Within PBE, HfZr2Ti2O10 [R-3m] is found to have a lattice constant a of 3.560 Å, a lattice constant c of 42.77 Å, a density of 6.544 g/cm³ and a mean distance to the nearest neighbour of 2.120 Å.
Within PBEsol, cubic ordered AlAs0.75P0.25 [P-43m] is found to have a mean electron mass of 0.30 electron masses.
Within PBEsol, trigonal ordered Mg0.5Zn0.5S0.25Se0.75 [P3m1] (+0.5% isotropic strain within the (0001) plane) is found to have a lowest optical phonon at the zone centre (negative if imaginary) of 39.87 cm⁻¹, a mean electronic relative permittivity of 5.710 and a long-wavelength refractive index (mean over directions) of 2.390.
AgCu3In2 [Amm2] (+1.2% biaxial strain in the (001) plane) was studied in PBEsol, where its calculated band gap equals 0.0 eV.